compound & symmetry & system & theory & remark & result \\
\hline
SnTe5 & P2/m & (100) surface, 16.4 Å film & PET-MAD-S 1.6 (machine-learned potential) & - & surface energy σ 0.27 J m-2 \\
LaPdGeP & P4/nmm, No. 129 & - & DFT-PBEsol & - & N(E) within ~0.2 eV of E$_{F}$ 0.513 states/eV per atom; Voigt–Reuss–Hill shear modulus 37.63 GPa; E$_{VRH}$ 99.00 GPa; single-crystal elastic constant C11 131.2 GPa; single-crystal elastic constant C12 79.13 GPa; single-crystal elastic constant C13 55.83 GPa \\
MnBiVO5 & P1 & Hf substituting for V, 1 in 4 & PBEsol+DMFT & - & max. long-lived d moment (PM state) 4.821 Bohr magnetons; maximum instantaneous local moment of a d shell 4.840 Bohr magnetons \\
Sr3Au2Ga4 & C2/m & - & DFT-PBEsol & - & cell volume per atom 23.9 Å3/atom \\
ordered MoSe$_{1.5}$Te$_{0.5}$ & C2/m, No. 12 & isolated sheet, 2 ML & DFT (r2SCAN) & - & E$_{vac}$ − E$_{CBM}$ 3.67 eV \\
HfRhNi4 & F-43m & Ir substituting for Rh, 1 in 4 & hybrid DFT (HSE06) & - & N(E) within ~0.4 eV of E$_{F}$ 0.628 states/eV per atom \\
ZnMoN$_{2}$ & P6$_{3}$mc, No. 186 & (11$\bar{2}$0) facet, thickness t = 7.2 Å & SG4 & doubtful: it includes the strain energy of another functional's geometry & surface energy σ 2.71 J m-2 \\
Ca$_{2}$CdAsBi & Cmc2$_{1}$, No. 36 & (1 0 0) facet, thickness t = 4.5 Å & HISS+SOC & - & calculated band gap E$_{g}$ 0.61 eV \\
TaMo$_{3}$Si$_{2}$Ge$_{6}$ & Pm, No. 6 & neutral Mo-site vacancy (next to 7 Ge and 2 Si), 24-atom supercell, referenced to the pure elements & SevenNet-0 (machine-learned potential) & - & energy of formation 1.36 eV \\
Sc$_{2}$Fe$_{3}$Al & P6$_{3}$/mmc, No. 194 & - & DFT-PBEsol & - & total magnetic moment per atom 0.54 μB per atom \\
CaPtPdGa$_{2}$ & P4/nmm, No. 129 & (1 0 0) facet, thickness t = 6.1 Å & DFT (r2SCAN) & doubtful & N(E) within ~0.2 eV of E$_{F}$ 0.378 states/eV per atom \\
La2CN3Cl & Cmmm & neutral Cl vacancy, 28-atom cell & HLE16 & - & total spin moment m$_{s}$ of the cell 0.995 Bohr magnetons; maximum atom-resolved spin moment 0.234 Bohr magnetons \\
α-Gd$_{2}$S$_{3}$ & - & - & hybrid DFT (HSE06) & - & maximum atom-resolved spin moment 7.015 Bohr magnetons \\
Li$_{7}$TaO$_{6}$ & R3, No. 146 & Cu dopant on a Li site (site 1 of 3), 1 of 28 replaced & DFT-PBEsol & - & energy of substitution 3.65 eV \\
TiMoMn$_{4}$ & F$\bar{4}$3m, No. 216 & Ag dopant on a Ti site, 1 of 4 replaced & hybrid DFT (HSE06) & - & energy of substitution 1.82 eV \\
Pd3Ge4 & R-3m & (11-20) surface, 3.9 Å film & DFT-PBEsol & - & work function φ 4.83 eV \\
CaLaSi2 & Cmcm & (001) surface, 16.4 Å film & BLYP & doubtful: it includes the strain energy of another functional's geometry & surface energy σ 0.71 J m-2 \\
Li2CuTaTe4 & P-42m & - & PET-OMat-S (machine-learned potential) & - & Voigt–Reuss–Hill shear modulus 6.27 GPa; E$_{VRH}$ 15.74 GPa; single-crystal elastic constant C11 22.86 GPa; single-crystal elastic constant C12 0.89 GPa; single-crystal elastic constant C13 4.07 GPa; single-crystal elastic constant C33 35.72 GPa \\
Pb$_{2}$CdSeTe$_{2}$ & P3m1, No. 156 & - & hybrid DFT (HSE06) & - & calculated largest energy gap near the Fermi level 0.711 eV; calculated energy separation between the highest filled and lowest empty states 0.711 eV \\
Ge9C & Cm & - & PET-OMAD-S (machine-learned potential) & - & Θ$_{D}$ (elastic) 347.3 K \\
GdO$_{2}$ & C2/m, No. 12 & S dopant on an O site (4-fold site), 1 of 16 replaced & DFT-PBEsol & - & lattice parameter a 7.000 Å; b-axis length 3.854 Å; unit cell dimension c 6.190 Å; doped-site bond distance d$_{avg}$, averaged over the 4 nearest neighbours 2.536 Å; change in average atomic volume 5.249 % \\
Ni$_{5}$SnGe & P4/mmm, No. 123 & Si dopant on a Ge site, 1 of 4 replaced & r²SCAN+SOC & doubtful: the average over energy may be far from the value at the Fermi level itself, and can even change the other way & N(E) within ~0.4 eV of E$_{F}$ 0.436 states/eV per atom \\
ZrTiN & C2/m, No. 12 & (0 0 1) facet, thickness t = 14.8 Å & hybrid DFT (HSE06) & - & N(E) within ~0.2 eV of E$_{F}$ 0.563 states/eV per atom \\
RbScIn$_{2}$Cl$_{6}$ & R3, No. 146 & Pt dopant on an In site (site 2 of 2), 1 of 6 replaced & hybrid DFT (HSE06) & - & calculated largest energy gap near the Fermi level 2.083 eV; calculated energy separation between the highest filled and lowest empty states 0.000 eV; total spin moment m$_{s}$ of the cell 1 Bohr magnetons; maximum atom-resolved spin moment 0.665 Bohr magnetons \\